Calculated properties

Crystal & Symmetry & System & Method & Result \\
\hline
tetragonal AgZrNO & P4/mmm & at 5 GPa & revTPSS & density of states within about 0.2 eV of the Fermi level 0.225 states/eV per atom; mean Fermi velocity 6.409 10⁵ m/s \\
tetragonal Y4AlS3 & I4/mmm & on the lattice of Y4InS3 & HSE06 & density of states within about 0.2 eV of the Fermi level 0.226 states/eV per atom; shear modulus (Hill average) 48.23 GPa; Young's modulus (Hill average) 117.4 GPa; elastic constant C11 162.7 GPa; elastic constant C12 20.68 GPa; elastic constant C13 20.51 GPa \\